DFT results

r2SCAN gives CuZnSTe [R3m] a formation energy per atom of -0.47 eV per atom.
SevenNet-l3i5 (machine-learned potential) predicts that NbMoSSe3 [P3m1] (remark: doubtful: it includes the strain energy of another functional's geometry) has a formation energy per atom of -0.78 eV per atom.
PBE gives WTaN₂ [Pmm2] (remark: doubtful: it includes the strain energy of another functional's geometry) a formation energy per atom of -0.61 eV per atom.
PBEsol gives MgAs₂O₆ [P4₂/mnm] (remark: doubtful) a formation energy per atom of -1.63 eV per atom.
PBE+D3(BJ) gives W₄S₃Se₅ [P3m1] (P3m1 ordering, 10% unlike pairs) a formation energy per atom of -0.69 eV per atom.
PBE predicts that RhAl2Ni [P3m1] has a formation energy per atom of -0.27 eV per atom.
PBE gives YTl2GaSe4 [P2/m] (remark: doubtful: it includes the strain energy of another functional's geometry) a formation energy per atom of -0.85 eV per atom.
PBEsol gives TiW₃Si₅ [Cm] a formation energy per atom of -0.36 eV per atom.
PBEsol predicts that TiMgH₃ [Cmcm] has a formation energy per atom of -0.25 eV per atom.
PBE predicts that Li4Hf2SiGeO10 [P-4m2] has a formation energy per atom of -2.64 eV per atom.
PBE gives Al₂GaSb₃ [P3m1] (remark: doubtful: it includes the strain energy of another functional's geometry) a formation energy per atom of -0.17 eV per atom.
r2SCAN gives RhRu2Ni [P3m1] (remark: doubtful: it includes the strain energy of another functional's geometry) a formation energy per atom of 0.07 eV per atom.
LDA predicts that NbRuO₄ [Cmmm] (remark: doubtful: it includes the strain energy of another functional's geometry) has a formation energy per atom of -2.18 eV per atom.
MACE-MPA-0 (machine-learned potential) predicts that Sn₃MgS₄ [R3̄m] has a formation energy per atom of -0.62 eV per atom.
LDA gives Ga2Al2As3Sb [Pm] a formation energy per atom of -0.34 eV per atom.
PBE predicts that Ti2YScO6 [P3m1] has a formation energy per atom of -3.02 eV per atom.
MACE-MPA-0 (machine-learned potential) gives Heusler MnFe2Al [Fm-3m] a formation energy per atom of -0.19 eV per atom.
r2SCAN gives W₂CSi [R3̄m] a formation energy per atom of 0.14 eV per atom.
MS2 gives TiSnI₈ [P2] (remark: doubtful: it includes the strain energy of another functional's geometry) a formation energy per atom of -0.66 eV per atom.
PET-OMat-S (machine-learned potential) gives Ti2W2AlC3 [P3m1] a formation energy per atom of -0.43 eV per atom.
LDA gives In₂CuAgNi₂ [Amm2] (remark: doubtful: it includes the strain energy of another functional's geometry) a formation energy per atom of 0.00 eV per atom.
PBE gives Nb2O5 [Pbam] (remark: doubtful: it includes the strain energy of another functional's geometry) a formation energy per atom of -2.63 eV per atom. In the lab, Nb2O5 (monoclinic) shows a formation enthalpy of -1897 kJ/mol, or -2.809 eV/atom (298 K).
PW91 predicts that AsVSe₄ [P6̄m2] (remark: doubtful: it includes the strain energy of another functional's geometry) has a formation energy per atom of -0.24 eV per atom.
PBEsol gives Zn₂HgSeTe₂ [P3m1] a formation energy per atom of -0.35 eV per atom.
PBEsol predicts that Na₂FCl [P4/mmm] has a formation energy per atom of -2.15 eV per atom.
LDA predicts that Pb4Te3Se [P-43m] has a formation energy per atom of -0.09 eV per atom.
AM05 predicts that AlGa₃In₂P₆ [P3m1] (remark: doubtful: it includes the strain energy of another functional's geometry) has a formation energy per atom of -0.32 eV per atom.
LDA predicts that NiPtFe₂ [Pmmm] (remark: doubtful: it includes the strain energy of another functional's geometry) has a formation energy per atom of -0.03 eV per atom.
SevenNet-0 (machine-learned potential) predicts that Zn₃GeO₄ [Cm] (remark: doubtful: it includes the strain energy of another functional's geometry) has a formation energy per atom of -1.26 eV per atom.
PBEsol predicts that Al₅CuNi₃Ir [P4mm] has a formation energy per atom of -0.64 eV per atom.
PBE gives Au₇Mo [Im3̄m] a formation energy per atom of 0.27 eV per atom.
MACE-MPA-0 (machine-learned potential) gives MgCd4Te5 [Imm2] a formation energy per atom of -0.57 eV per atom.